bare (-111) surface of monoclinic HfO₂, surface Hf atom (bonded to 6 O, and to O of the adsorbate; 1.3 Å below the adsorbate-free surface's top heavy atom) beside the adsorbed product of the step MoO2Cl2 → MoO2Cl* + Cl*, coverage 0.76 per nm² / PBEsol ΔSCF on r2SCAN+rVV10 geometries (remark: its lab check passed, but had no case like this; its calibration, in a metal, may not carry over; the product may have lower forms; less sure for a transition metal in a compound) / Hf 4f7/2 binding energy (referenced to the vacuum level of the adsorbate-free surface, calibrated to one measured line): 21.45 eV